Calculated properties

We ran r²SCAN on HSE06 geometries on Ni on Al's site in wurtzite AlN [P63mc] (charge +1, spin 1, about C3v symmetry, nucleus: Ni with 4 N at 1.89 to 1.93 Å, part of the defect and with the most spin) (remark: transition-metal guests' couplings missed their lab check; may be spin-contaminated; the orbital term is left out, and may be large) and found that its axial ⁶¹Ni hyperfine coupling b (A∥ = a + 2b) is 29.4 MHz.